Computed values

We ran DFT (PBEsol) on BaCoSeSO8 [Cm] (remark: doubtful: the run may have ended in a false, metastable or unconverged electronic or spin state) and found that its mixing enthalpy with respect to C2/m BaCoS2O8 and C2/m BaCoSe2O8 is 3.411 meV atom⁻¹. We ran DFT (r2SCAN) on the (110) facet of Ta8Co [I4/mmm] (film thickness 6.8 Å) and found that its average nearest-neighbor distance is 2.723 angstrom, its slab thickness between the outermost nuclei is 4.476 angstrom and its smallest interatomic separation is 2.616 angstrom. When CaNiO3 [I4/mcm] is calculated with hybrid DFT (HSE06), the magnetic moment is 0.0 μ_B/atom. When a neutral vacant lanthanum site in La2Ni3P4 [P-4m2] (relative to the pure elements, supercell of 36 atoms) is calculated with GAM (remark: doubtful: it includes the strain energy of another functional's geometry), the ΔEf is 3.6 eV. We ran rVV10 on a neutral Ti-on-Mo antisite (site 3 of 3) in TiMo3Se8 [Pmm2] (48-atom cell, from the pure elements) and found that its ΔEf is -0.6 eV. We ran DFT (r2SCAN) on a neutral vacant titanium site in Ba3HfTi2O9 [P-3m1] (30-atom supercell) and found that its net spin magnetization integrated over the cell is 4 μ_B and its maximum spin magnetic moment on a single atom is 0.669 μ_B. We ran hybrid DFT (HSE06) on substitutional tantalum on the scandium site in Sc2Pd8Te [P4/mmm] (1 of 6 replaced) and found that its electronic density of states near the Fermi level (within about 0.4 eV) is 0.208 states/eV per atom. When the (110) surface of Fr2Te3 [Cmc21] (6.9 Å film) is calculated with r2SCAN+D4, the electron affinity is 2.7 eV. We ran DFT (r2SCAN) on the (11-20) facet of K6AsBi [P-6m2] (film thickness 5.9 Å) and found that its average nearest-neighbor distance is 3.377 angstrom, its slab thickness between the outermost nuclei is 4.118 angstrom and its smallest interatomic separation is 3.240 angstrom. We ran DFT (LDA) on the (100) facet of Nb6Mo [C2/m] (film thickness 10.2 Å) and found that its electronic density of states near the Fermi level (within about 0.2 eV) is 1.252 states/eV per atom. When CaRuSn [P4/nmm] is calculated with hybrid DFT (HSE06), the calculated band gap is 0.0 eV. We ran r2SCAN+rVV10 on neutral bismuth on the chromium site in BiCrF6 [R-3] (relative to the pure elements, supercell of 32 atoms) and found that its ΔEf is 2.4 eV.